Simulation summary

lutetium vanadium carbide Lu12V8C19 in R-3m, H_i by DFT-r2SCAN → H–host binding energy for a single guest atom 1.09 eV, partial atomic volume of a single added H atom -1.2 Å^3, M_tot(host cell + one H atom) − M_tot(host cell) 0.00 μ_B
cesium protactinium oxide CsPa3O8 in R-3m by r2SCAN+rVV10 → atomic volume 16 Å^3/atom
Cu12Ni4Tb7CsSi14Sb2 in P4mm by DFT-r2SCAN → atomic volume 17 Å^3/atom
GaMo3Te3 in P-3 by DFT-HSE06 → calculated minimum direct band gap 0.36 eV
tantalum molybdenum oxide Ta2MoO6 in C2/m by r2SCAN+U → net magnetic moment μ 0.0 μB per atom
Re2Mn4Fe8Si4Bi5 in Cmmm by DFT-r2SCAN → E_form 0.1 eV per atom
Ba2CoSbO6 in Amm2 by r2SCAN+U → E_form -2.2 eV per atom
Ga5Ag12TlB6O24 in C2, (1-21)-oriented surface by DFT-r2SCAN → surface energy 0.6 J m⁻²
PdCd7Cl12F6 in P312 by HSE06+D3 → E_form -1.5 eV per atom
barium lead oxide BaPb2O3 in P-3, (0001)-oriented surface, against: GaAs by r2SCAN+rVV10 → semilocal IP 4.54 eV, E_vac − E_CBM (semilocal DFT) 2.13 eV
Ba4SmSbS4 in I4/m by DFT-HSE06 (remark: 4f levels left out) → calculated minimum direct band gap 1.45 eV, calculated E_gap with SO coupling 1.29 eV
intermetallic TaPt in P4/mmm by DFT-r2SCAN → E_form -0.7 eV per atom